Simulation summary

We ran r2SCAN-L on the scandium nickel rhodium boride Sc2Ni5RhB4 in Cmmm (remark: doubtful: the cell and its end members may not have kept one structure) and found that its energy of mixing from ScRh3B2 and ScNi3B2 in the P6/mmm structure is -2.238 meV/atom.
When the scandium nickel rhodium boride Sc2Ni3Rh3B4 in Cmmm is calculated with PET-OMat-S (machine-learned potential) (remark: doubtful: the cell and its end members may not have kept one structure), the energy of mixing from ScRh3B2 and ScNi3B2 in the P6/mmm structure is 28.93 meV/atom.